Pd9CuSn2 (P4/mmm) was studied in DFT (r2SCAN), where its 4d-projected local density of states at the Fermi level per eV per palladium atom equals 0.81, its 3d-projected local density of states at the Fermi level per eV per copper atom equals 0.40, its 5s-projected local density of states at the Fermi level per eV per tin atom equals 0.15 and its 5p-projected local density of states at the Fermi level per eV per tin atom equals 0.27.

Within DFT (r2SCAN), monoclinic Ca$_3$Mg$_2$Zn$_2$ (C2/m) is found to have a 3d-projected local density of states at the Fermi level per eV per calcium atom of 0.73 and a 3d-projected local density of states at the Fermi level per eV per zinc atom of 0.006.